According to HSE06, electrons in trigonal K3ErV2O8 has an absolute Seebeck coefficient S(T = 600 K) at doping level N = 1e+18 cm⁻³ of -711 μV K⁻¹, an absolute Seebeck coefficient S(T = 600 K) at doping level N = 1e+19 cm⁻³ of -513 μV K⁻¹, an absolute Seebeck coefficient S(T = 600 K) at doping level N = 1e+20 cm⁻³ of -317 μV K⁻¹ and an absolute Seebeck coefficient S(T = 600 K) at doping level N = 1e+21 cm⁻³ of -141 μV K⁻¹.
According to r2SCAN, Na3BeAlSi2O8 (P21212, no. 18) (evaluated at temperature T = 300 K) has a frequency at which the normalised accumulated lattice thermal conductivity reaches 50% of 60 cm^-1 and a frequency at which the normalised accumulated lattice thermal conductivity reaches 90% of 248 cm^-1.
According to r2SCAN, ZnH4C4O4 (C2/c, no. 15) has a maximum phonon wavenumber of 3097 cm^-1, a phonon band centre of 962 cm^-1, a Debye temperature from the mean phonon frequency of 1845 K, a largest phonon DOS gap of 1421 cm^-1, a vibrational zero-point energy of 178.8 meV/atom and a specific heat capacity at constant volume c_V (T = 298 K) of 0.803 J/g·K.
At the r²SCAN+SOC level, holes in BaSnS2 (P21/c) shows an absolute Seebeck coefficient S(T = 600 K) at doping level N = 1e+18 cm⁻³ of 603 μV K⁻¹, an absolute Seebeck coefficient S(T = 600 K) at doping level N = 1e+19 cm⁻³ of 406 μV K⁻¹, an absolute Seebeck coefficient S(T = 600 K) at doping level N = 1e+20 cm⁻³ of 224 μV K⁻¹ and an absolute Seebeck coefficient S(T = 600 K) at doping level N = 1e+21 cm⁻³ of 85 μV K⁻¹.
At the r²SCAN+rVV10 level, Ca2SnTe3 (Immm, no. 71) shows a centroid of the Ca-projected phonon DOS of 157 cm^-1, a centroid of the Sn-projected phonon DOS of 73 cm^-1 and a centroid of the Te-projected phonon DOS of 88 cm^-1.
According to r²SCAN+rVV10, anti-Th3P4-type Pr4Bi3 has a mean onsite force constant of the praseodymium atoms of 74 N/m and a mean onsite force constant of the bismuth atoms of 89 N/m.
At the r²SCAN+rVV10 level, TlErTe2 (R-3m, no. 166) shows a F_vib(50 K) of 13 meV/atom, a F_vib(100 K) of 3 meV/atom, a F_vib(200 K) of -32 meV/atom, a F_vib(298 K) of -79 meV/atom, a F_vib(600 K) of -269 meV/atom and a F_vib(1000 K) of -580 meV/atom.
At the r²SCAN+SOC level, BaSn3Te4 (Cmmm, no. 65) (remark: The undoped crystal's own electrons and holes change the coefficient by 10 μV/K or more up to 10¹⁸ per cm³ at 600 K and up to 10¹⁹ at 900 K, and the second set's often at heavier doping and lower temperature too. Those values, of which some even have their sign reversed, hang on the gap, and on giving electrons and holes the same relaxation time. r2SCAN usually makes a gap too narrow. HSE06 gives these bands a gap of 0.41 eV) shows an intrinsic thermopower at 300 K with a scattering rate proportional to the density of states of 200 μV K⁻¹, an intrinsic thermopower at 600 K with a scattering rate proportional to the density of states of 95 μV K⁻¹ and an intrinsic thermopower at 900 K with a scattering rate proportional to the density of states of 20 μV K⁻¹.
At the r2SCAN level, Na5Hf2F13 (C2/m, no. 12) shows a static relative permittivity of 6.
At the r2SCAN level, LiSbS2 (C2/c, no. 15) shows a position of the strongest infrared absorption band of 56 cm^-1, a band strength A of the most intense IR absorption of 632 km/mol, a total infrared absorption intensity of 2808 km/mol and a highest longitudinal-optic (LO) polar mode frequency of 337 cm^-1.
According to r2SCAN, Be2Ge2AsP3 (C2, no. 5) has an rms vibrational amplitude of Be in the a direction at 298 K of 0.088 Å, a root mean square displacement (RMSD) of Be along the crystallographic b axis at 298 K of 0.087 Å, a root-mean-square displacement of beryllium along the c axis at 298 K of 0.087 Å, an rms vibrational amplitude of Ge in the a direction at 298 K of 0.074 Å, a root mean square displacement (RMSD) of Ge along the crystallographic b axis at 298 K of 0.074 Å and a root-mean-square displacement of germanium along the c axis at 298 K of 0.074 Å.
At the HSE06+SOC level, electrons in triclinic BiTaO4 shows an absolute Seebeck coefficient S(T = 900 K) at doping level N = 1e+18 cm⁻³ of -744 μV K⁻¹, an absolute Seebeck coefficient S(T = 900 K) at doping level N = 1e+19 cm⁻³ of -546 μV K⁻¹, an absolute Seebeck coefficient S(T = 900 K) at doping level N = 1e+20 cm⁻³ of -347 μV K⁻¹ and an absolute Seebeck coefficient S(T = 900 K) at doping level N = 1e+21 cm⁻³ of -148 μV K⁻¹.